DFT results

With MACE-MPA-0+D3(BJ) (machine-learned potential), we obtain for a neutral Te vacancy in TeO2 [P43212] (24-atom cell, O-rich) a ΔE$_{f}$ of 1.5 eV.

Calculations on Ba$_{2}$TiRuO$_{6}$ [P4/mmm] with DFT-LDA yield a density of states within about 0.4 eV of the Fermi energy of 0.377 states/eV per atom and a maximum local spin moment of 0.002 μ_B.

With DFT (PBE), we obtain for a MgSnSSe(11$\bar{2}$0) slab [R3m] (7.8 Å film) an ionization potential (IP) of 4.8 eV.

With DFT (PBE), we obtain for Re$_{2}$Mo$_{2}$S$_{3}$Se$_{2}$Te$_{3}$ [Cm] (remark: doubtful: it includes the strain energy of another functional's geometry) an enthalpy of formation of -0.3 eV/atom.